vanadium-doped 2H-MoTe₂ (P63/mmc) at a doping level of 4.1×10²⁰ atoms/cm³ (3.12% Mo-site substitution), layered bulk, neutral dopants in a periodic supercell, undoped r2SCAN+rVV10 lattice parameters, without SOC by r2SCAN on r2SCAN+rVV10 geometries (remark: not checked against measurements) => V magnetic moment 0.08 Bohr magnetons, spin moment on the atoms adjacent to V -0.02 Bohr magnetons